DFT results

Compound & Symmetry & Case & Functional & Remark & Result \\
\hline
tetragonal Zn$_5$Cu$_4$ & #139 & (001) plane strained biaxially by -1% & DFT (PBEsol) & doubtful & strain energy 0.208 meV atom⁻¹ \\
monoclinic SnTaZrS$_6$ & #8 & - & rVV10 & - & cell volume per atom 22.6 Å³/atom \\